* underdense amorphous InGaZnO₄ of density 5.24 g/cm³, Zn atom (bonded to 4 O at 1.94 to 2.05 Å), melt-quench model no. 1, without defects: r2SCAN (remark: such values missed their lab check; a learned potential made the glass) ⁶⁷Zn NMR quadrupolar coupling parameter C_Q 20.5 MHz, asymmetry parameter η of the electric field gradient tensor 0.53